First-principles data

An ordered alloy formed by replacing 1 out of every 16 Ge atoms with B in Ge (Fd-3m, No. 227) (neutral Ge15B cell of symmetry F-43m, in shear on (111) along [11-2], other stresses relaxed) was studied in PBEsol, where its Cauchy shear stress τ under 1.4% shear deformation equals 0.50 GPa, its Cauchy shear stress τ under 3.5% shear deformation equals 1.28 GPa, its Cauchy shear stress τ under 7% shear deformation equals 2.41 GPa, its Cauchy shear stress τ under 10.5% shear deformation equals 3.46 GPa, its Cauchy shear stress τ under 14% shear deformation equals 4.37 GPa and its Cauchy shear stress τ under 17.5% shear deformation equals 5.00 GPa.
VAl3 (I4/mmm, No. 139) (D022 structure, in shear on (001) along [010], other stresses relaxed) was studied in r2SCAN, where its Cauchy shear stress τ under 21% shear deformation equals 18.7 GPa.
AlAs (F-43m, No. 216) (in shear on (001) along [100], other stresses relaxed) was studied in r2SCAN, where its Cauchy shear stress τ under 1.4% shear deformation equals 0.83 GPa, its Cauchy shear stress τ under 3.5% shear deformation equals 2.05 GPa, its Cauchy shear stress τ under 7% shear deformation equals 4.09 GPa, its Cauchy shear stress τ under 10.5% shear deformation equals 6.10 GPa, its Cauchy shear stress τ under 14% shear deformation equals 8.06 GPa and its Cauchy shear stress τ under 17.5% shear deformation equals 9.93 GPa.
ZnTe (F-43m, No. 216) (in shear on (111) along [11-2], other stresses relaxed) was studied in r2SCAN, where its Cauchy shear stress τ under 42% shear deformation equals 3.70 GPa, its Cauchy shear stress τ under 45.5% shear deformation equals 3.84 GPa, its Cauchy shear stress τ under 49% shear deformation equals 3.97 GPa, its Cauchy shear stress τ under 52.5% shear deformation equals 4.08 GPa, its Cauchy shear stress τ under 56% shear deformation equals 4.17 GPa and its Cauchy shear stress τ under 57.8% shear deformation equals 4.09 GPa.